r²SCAN gives Zr5Co2 (C2/c) a mean atomic volume of 19.7 Å³ per atom. r2SCAN+U+rVV10 gives TlBiVI6 (P312) a mean atomic volume of 41.4 Å³ per atom. r2SCAN+U predicts that MgNiCo3O8 (R-3m) has a mean atomic volume of 10.4 Å³ per atom. r²SCAN predicts that Y2Au3InAl4 (P-4m2) has a mean atomic volume of 20.0 Å³ per atom. r²SCAN predicts that Ba3Sr2Ca2 (C2/m) has a mean atomic volume of 57.1 Å³ per atom. r²SCAN gives Na3PdGa3O8 (R-3m) a mean atomic volume of 11.0 Å³ per atom. r²SCAN gives HfTi2Ni3PdAs4 (Pm) a mean atomic volume of 15.4 Å³ per atom. r²SCAN predicts that Hf2NbFe8Al (R3m) has a mean atomic volume of 13.8 Å³ per atom. r²SCAN gives RbPuWO6 (Imma) a mean atomic volume of 16.9 Å³ per atom. r²SCAN gives BaMg4Sn2 (P42/mnm) a mean atomic volume of 27.6 Å³ per atom. r²SCAN gives Zn4B2S6O25 (P-3) a mean atomic volume of 11.2 Å³ per atom. r²SCAN predicts that SrCo2P4 (I4/mmm) has a mean atomic volume of 16.5 Å³ per atom. r²SCAN gives Cs2BaNb2O7 (C2/m) a mean atomic volume of 16.7 Å³ per atom. r²SCAN gives MoPd8 (I4/mmm) a mean atomic volume of 14.9 Å³ per atom. r2SCAN+rVV10 gives C28H40B2N8Ni (P-1) a mean atomic volume of 8.2 Å³ per atom. r2SCAN+U predicts that Sr4Y2Cu4Fe2O15 (Fmmm) has a mean atomic volume of 12.2 Å³ per atom.